Formula & Symmetry & System & Theory & Remark & Result & measured \\
\hline
W3MoRu2 & P4/mmm & on the lattice of Nb3MoRu2 & PBEsol & - & average DOS within approximately ±0.2 eV of the Fermi level 1.416 states/eV per atom; direction-averaged ω$_{p}$ 5.085 eV; basal-plane Drude plasma energy ħω_p 5.386 eV; ħω_p,c 4.420 eV; ρ × λ (directional average) 7.483 10⁻¹⁶ Ω m²; basal-plane resistivity scaling figure of merit (ρ$_{0λ}$) 6.452 10⁻¹⁶ Ω m² & - \\
tetragonal AuZn$_{2}$Al & I$\bar{4}$m2 & - & PBEsol & - & average DOS within approximately ±0.2 eV of the Fermi level 0.376 states/eV per atom; mean Fermi velocity ⟨v$_{F}$⟩ 9.829 10⁵ m/s; direction-averaged ω$_{p}$ 9.257 eV; basal-plane Drude plasma energy ħω_p 9.166 eV; ħω_p,c 9.437 eV; ρ × λ (directional average) 6.773 10⁻¹⁶ Ω m² & - \\
trigonal MnTe$_{2}$ & P$\bar{3}$m1 & cell parameters taken from VTe$_{2}$ & BEEF-vdW & doubtful: it relaxed to a cell whose proportions differ from the given one's by over 8% & average DOS within approximately ±0.2 eV of the Fermi level 0.597 states/eV per atom; mean Fermi velocity ⟨v$_{F}$⟩ 4.252 10⁵ m/s; spin polarization P close to the Fermi level 11.71 %; maximum atom-resolved spin moment 3.107 μ_B & unstrained MnTe2 (cubic, Pa-3): ordered moment 5 μB (for Mn, 4.2 K) \\
orthorhombic HfTiNiSi$_{3}$ & Amm2 & - & PBEsol & - & average DOS within approximately ±0.2 eV of the Fermi level 0.722 states/eV per atom; VRH shear modulus G 58.73 GPa; polycrystalline Young's modulus (Hill) 154.9 GPa; ν$_{H}$ 0.319; v$_{L}$ (polycrystal) 5.610 km s⁻¹; polycrystalline shear wave velocity 2.893 km s⁻¹ & - \\
La2Rh & R-3m & - & AM05+SOC & - & average DOS within approximately ±0.2 eV of the Fermi level 1.037 states/eV per atom; mean Fermi velocity ⟨v$_{F}$⟩ 3.749 10⁵ m/s & - \\
rhombohedral CaPtCu$_{2}$ & R3m & cell parameters taken from CaNiCu$_{2}$ & HISS & - & average DOS within approximately ±0.2 eV of the Fermi level 0.290 states/eV per atom; mean Fermi velocity ⟨v$_{F}$⟩ 7.986 10⁵ m/s & - \\
Ge3S2Se2Te2 & P3m1 & - & vdW-DF-cx & - & average DOS within approximately ±0.2 eV of the Fermi level 0.524 states/eV per atom & - \\
ε-Cu$_{3}$Sn & Pmmn & under +4.5% shear between [010] and [100] & BEEF-vdW & - & average DOS within approximately ±0.2 eV of the Fermi level 0.273 states/eV per atom; strain energy 4.798 meV per atom; shearing stress 2.212 GPa & - \\
Pt3Rh & Cmmm & - & AM05 & - & average DOS within approximately ±0.2 eV of the Fermi level 1.809 states/eV per atom; mean Fermi velocity ⟨v$_{F}$⟩ 3.406 10⁵ m/s & - \\
tetragonal CoPd$_{2}$Ni & P4/mmm & - & PBEsol & - & average DOS within approximately ±0.2 eV of the Fermi level 1.474 states/eV per atom; mean Fermi velocity ⟨v$_{F}$⟩ 2.474 10⁵ m/s; spin polarization P close to the Fermi level -77.53 %; maximum atom-resolved spin moment 1.942 μ_B & - \\
LuAg2In & Fm-3m & on the lattice of ScAg2In & LDA (VWN) & - & average DOS within approximately ±0.2 eV of the Fermi level 0.337 states/eV per atom; mean Fermi velocity ⟨v$_{F}$⟩ 7.753 10⁵ m/s & - \\
monoclinic ordered Zr$_{0.5}$Ti$_{0.5}$Te$_{2}$ & P2/m & - & LDA & doubtful & average DOS within approximately ±0.2 eV of the Fermi level 0.379 states/eV per atom & - \\